Simulation summary

Within DFT (LDA), K4SnPbSe2Te2 (Pm) (remark: doubtful: it includes the strain energy of another functional's geometry) is found to have an energy of mixing ΔE_mix (reference states: K2PbSeTe and K2SnSeTe, both in space group P21/m) of 0.893 meV atom⁻¹. A Cu-for-Rh substitution (Cu_{Rh}) in V7Rh (Im-3m) (1 in 4) was studied in DFT-PBEsol, where its ΔE_sub equals 1.85 eV. Within vdW-DF2, Pt3In2 (P6_3/mmc) (remark: doubtful) is found to have a DOS within ~0.4 eV of E_F of 0.220 states/eV per atom. Within DFT-r2SCAN, a neutral missing Ca atom (v_{Ca}) in CaLaPd2As2 (P-3m1) (24-atom cell, from the pure elements) is found to have an energy of formation of 4.25 eV. Within DFT-PBEsol, a Sb-for-Ge substitution (Sb_{Ge}) (site 5 of 6) in Ge6C (C2/m) (1 in 24) is found to have a ΔE_sub of 0.76 eV. A neutral Cd vacancy in KCd2F5 (Immm) (32-atom cell, from the pure elements) was studied in DFT-r2SCAN, where its energy of formation equals 8.54 eV. FeNi5Pt (Imm2) was studied in EAM (force field), where its volume equals 11.3 Å³ per atom. The (110) surface of Ba2CdTeO6 (Fm-3m) (5.9 Å film) was studied in DFT-HSE06, where its electron affinity χ equals 4.03 eV. Within DFT-PBEsol, La2ZnVO6 (R-3) is found to have a calculated largest spacing between adjacent energy levels near the Fermi level of 1.885 eV and a calculated energy of the lowest unoccupied state relative to the highest occupied state of 0.000 eV. The (11-20) surface plane of WMo2Ru3 (P-6m2) (5.5 Å film) was studied in DFT-HSE06 (remark: doubtful: it includes the strain energy of another functional's geometry), where its E_surf equals 2.92 J/m^2. A Ba-for-Sr substitution (Ba_{Sr}) in SrSnO3 (strontium tin oxide) (Imma) (12.5% Ba) was studied in DFT-PBEsol, where its median of the optical transition energies equals 8.241 eV. An Al-for-Fe substitution (Al_{Fe}) in cubic FeV2O4 (1 in 4) was studied in HISS, where its DOS within ~0.4 eV of E_F equals 0.011 states/eV per atom, its total spin moment m_s of the cell equals 5 Bohr magnetons and its maximum local spin moment equals 3.506 Bohr magnetons.